{"compound": "rhombohedral ordered BiSbS1.5Se1.5", "space_group": "R3m", "system": "under uniaxial strain of +1.5% in the [1-100] direction, other dimensions fixed", "method": "revPBE+D3", "average electron effective mass [mₑ]": 0.20}
{"compound": "cubic AgTe3", "space_group": "Im-3m", "system": "+1.5% [111] uniaxial strain", "method": "revPBE+D3(BJ)", "remark": "doubtful", "DOS within ~0.2 eV of EF [states/eV per atom]": 0.414, "mean Fermi speed [10⁵ m/s]": 8.084}
{"compound": "RuPd", "space_group": "P4/mmm", "method": "r²SCAN", "lattice parameter a [angstrom]": 2.688, "length of lattice vector c [angstrom]": 3.933, "mass density [g/cc]": 12.13, "mean nearest-neighbor separation [angstrom]": 2.688, "minimum nearest-neighbour distance for Ru [angstrom]": 2.688}
{"compound": "monoclinic NiAl5", "space_group": "C2/m", "system": "+4.5% (001) biaxial strain", "method": "r²SCAN", "average volume per atom [Å^3/atom]": 15.2}
{"compound": "monoclinic Hf3C2N", "space_group": "C2/m", "method": "PBE", "DOS within ~0.4 eV of EF [states/eV per atom]": 0.191}
{"compound": "orthorhombic NbCd", "space_group": "Pmma", "system": "-0.5% (001) biaxial strain", "method": "CHGNet 0.3.0 (machine-learned potential)", "strain energy per atom [meV per atom]": 0.548, "⟨σ∥⟩ (tension positive) [GPa]": -0.939}
{"compound": "orthorhombic TiNiSi4", "space_group": "F222", "method": "WC", "remark": "doubtful: it includes the strain energy of another functional's geometry", "enthalpy of formation [eV atom⁻¹]": -0.26}
{"compound": "hexagonal MoSeTe", "space_group": "P6_3mc", "system": "at 8 GPa", "method": "rev-vdW-DF2", "volume strain εV [%]": -11.16}
{"compound": "monoclinic CoNiGeSi", "space_group": "P2_1", "system": "+1% [010] uniaxial strain", "method": "PET-MAD-S 1.6 (machine-learned potential)", "average volume per atom [Å^3/atom]": 11.5}
{"compound": "monoclinic ScInBN3", "space_group": "C2/m", "method": "PET-OMat-S (machine-learned potential)", "enthalpy of formation [eV atom⁻¹]": -0.36}
{"compound": "trigonal titanium dioxide (TiO2)", "space_group": "P3_221", "method": "PBE", "mass density [g/cc]": 2.193, "mean nearest-neighbor separation [angstrom]": 1.822, "lattice parameter a [angstrom]": 5.756, "length of lattice vector c [angstrom]": 6.324, "mean distance d_avg of the 4 nearest atoms from the Ti site [angstrom]": 1.822, "lab value": "TiO2 (rutile, P42/mnm): density 4.24 g/cm³"}
{"compound": "trigonal silver aluminum sulfide (AgAlS2)", "space_group": "P3m1", "system": "-1% [1-100] uniaxial strain", "method": "r²SCAN", "average electron effective mass [mₑ]": 0.23}
{"compound": "monoclinic VSnS3Se", "space_group": "P2_1/m", "system": "-0.75% [001] uniaxial strain", "method": "PBE+D3(BJ)", "lattice parameter a [angstrom]": 6.381, "lattice parameter b [angstrom]": 3.477, "length of lattice vector c [angstrom]": 10.98, "mass density [g/cc]": 4.703, "mean nearest-neighbor separation [angstrom]": 2.435, "shortest Sn–X distance (X in the first shell) [angstrom]": 2.542}
{"compound": "tetragonal ordered Ga0.5In0.5N", "space_group": "P-4m2", "system": "at 1.5 GPa", "method": "PET-MAD-S 1.6+D3(BJ) (machine-learned potential)", "average volume per atom [Å^3/atom]": 13.1}
{"compound": "hexagonal K5AgS3", "space_group": "P-62m", "system": "-3% (0001) biaxial strain", "method": "PBEsol", "remark": "without LO-TO splitting", "top zone-centre optical mode [cm-1]": 283}
{"compound": "rhombohedral ordered In0.5Ga0.5As0.5Sb0.5", "space_group": "R3m", "system": "+1% [0001] uniaxial strain", "method": "PBEsol", "average volume per atom [Å^3/atom]": 28.7}
{"compound": "AuCu3-type YIn3", "space_group": "Pm-3m", "method": "r²SCAN", "incompressibility [GPa]": 60}
{"compound": "orthorhombic Fe2CoNi3B6", "space_group": "Amm2", "method": "r²SCAN", "remark": "doubtful: it includes the strain energy of another functional's geometry", "enthalpy of formation [eV atom⁻¹]": -0.26}
{"compound": "trigonal YLuO3", "space_group": "P3m1", "method": "PBEsol", "remark": "without LO-TO splitting", "top zone-centre optical mode [cm-1]": 524}
{"compound": "NaCl-type sodium bromide", "method": "optB88-vdW", "calculated minimum direct band gap [eV]": 4.262, "lab value": "band gap 7.5 eV (NaCl structure)"}
{"compound": "cubic Ag2SeBr6", "space_group": "Fm-3m", "method": "PBE", "hole effective mass mh* harmonically averaged over directions [mₑ]": 0.920}
{"compound": "rhombohedral Hf4WSi5", "space_group": "R-3m", "system": "at 9 GPa", "method": "PBEsol", "average volume per atom [Å^3/atom]": 16.9}
{"compound": "NbNO", "space_group": "I41md", "method": "RPBE", "average electron effective mass [mₑ]": 0.41}
{"compound": "LaPdGa6", "space_group": "P4/mmm", "system": "-3.6% biaxial strain in the (110) plane, other dimensions held", "method": "r²SCAN", "DOS within ~0.2 eV of EF [states/eV per atom]": 0.257}